First-principles data

hexagonal Y-La-Ni-Ga compound YLaNi$_{4}$Ga$_{2}$ [P-6m2]
functional: PBEsol
enthalpy of formation: -0.54 eV/atom

monoclinic InTe (indium monotelluride) [C2/m], on the lattice of InSe
functional: r2SCAN+D3(BJ)
remark: without LO-TO splitting
ω$_{max}$(Γ): 234 cm-1

trigonal LaY$_{2}$NC$_{2}$ [P-3m1], +2% biaxial strain in the (0001) plane, other dimensions held
functional: r2SCAN
average nearest-neighbor distance ⟨d$_{NN}$⟩: 2.586 Å
d$_{min}$(Y–first shell): 2.534 Å
first-shell Y bond distance (max.): 2.605 Å

rhombohedral Pt-Au compound PtAu [R-3m]
functional: r2SCAN
V/N: 16.3 Å^3/atom

SrPdBr6 [R-3]
functional: PBEsol
G$_{VRH}$: 7.81 GPa
VRH-averaged elastic modulus E: 21.35 GPa
elastic constant C$_{11}$: 38.18 GPa
elastic constant C$_{12}$: 19.51 GPa
elastic constant C$_{13}$: 20.73 GPa

tetragonal WO$_{3}$ (tungsten(VI) oxide) [P-42$_{1}$m], -0.75% biaxial strain in the (100) plane
functional: PET-OMat-S (machine-learned potential)
remark: doubtful
E$_{strained}$ − E$_{unstrained}$: 1.873 meV atom⁻¹
average of the two in-plane principal stresses (tension taken as positive): -2.784 GPa

tetragonal ordered Ag$_{2}$LiIn$_{0.5}$Ga$_{0.5}$ [P4/mmm]
functional: PBEsol
remark: without LO-TO splitting
ω$_{max}$(Γ): 358 cm-1

Ba2WMoO8 [I-4]
functional: PBEsol
low-frequency dielectric constant: 9.8

trigonal Pb$_{2}$SnS$_{2}$Te [P-3m1], +2.4% uniaxial strain along [0001], other dimensions held
functional: HSE06
average nearest-neighbor distance ⟨d$_{NN}$⟩: 3.032 Å
d$_{min}$(Te–first shell): 3.234 Å
first-shell Te bond distance (max.): 3.234 Å

AuAlS2 [P2/c]
functional: LAK
remark: doubtful: it includes the strain energy of another functional's geometry
enthalpy of formation: -0.85 eV/atom

tetragonal Ba$_{2}$AgSbO$_{6}$ [I4/m]
functional: r2SCAN
remark: doubtful
reciprocal of the direction-averaged inverse hole effective mass: 1.992 m0

orthorhombic La$_{2}$PtSi$_{2}$Ge [Pmm2]
functional: PET-OMat-S (machine-learned potential)
highest zone-center phonon frequency of the computed cell: 376.0 cm-1
ΔH$_{mix}$ relative to La$_{2}$PtGe$_{3}$ (Pmm2) and La$_{2}$PtSi$_{3}$ (Pmm2): -6.827 meV atom⁻¹

orthorhombic SrZnO$_{2}$ (strontium zinc oxide) [Cmcm]
functional: rigid-ion Morse (force field)
remark: without LO-TO splitting
ω$_{max}$(Γ): 750 cm-1

monoclinic Tl$_{3}$In$_{2}$Cl$_{2}$Br$_{3}$ [Cm], +2.4% biaxial strain in the (001) plane
functional: HSE06
first-shell In bond distance (max.): 3.408 Å
strain perpendicular to the (001) plane: -2.521 %

Cr3Si-type V$_{3}$Pt, +0.75% uniaxial strain along [110]
functional: WC
average DOS within approximately ±0.2 eV of the Fermi level: 1.459 states/eV per atom

ZrPtPdIn [F-43m]
functional: HSE06
incompressibility: 165 GPa

orthorhombic ThTeF$_{2}$ [Pmmn]
functional: SevenNet-0+D3(BJ) (machine-learned potential)
incompressibility: 86 GPa

Ti3Mo5 [Cmmm]
functional: r2SCAN
V/N: 15.6 Å^3/atom

Cd6ZrO8 [Fm-3m]
functional: r2SCAN+D3(BJ)
V/N: 13.7 Å^3/atom

KNaSbH [P3m1]
functional: r2SCAN+D3(BJ)-ATM
reciprocal of the direction-averaged inverse hole effective mass: 0.706 m0

monoclinic GeCu$_{2}$O$_{4}$ [C2/c], +2.4% uniaxial strain along [100]
functional: MACE-MPA-0+D3(BJ) (machine-learned potential)
V/N: 11.1 Å^3/atom

tetragonal TiSn$_{5}$In$_{2}$O$_{2}$ (titanium tin indium oxide) [I4/mmm]
functional: r2SCAN+D3(BJ)
enthalpy of formation: -0.35 eV/atom

orthorhombic GeGa$_{2}$O$_{4}$ [Ama2], -2% biaxial strain in the (010) plane
functional: HSE12
computed smallest direct gap: 5.087 eV

Li2MgHgBi2 [P-4m2]
functional: SOGGA
G$_{VRH}$: 14.77 GPa
VRH-averaged elastic modulus E: 39.00 GPa
elastic constant C$_{11}$: 60.39 GPa
elastic constant C$_{12}$: 21.65 GPa
elastic constant C$_{13}$: 27.37 GPa
elastic constant C$_{33}$: 51.53 GPa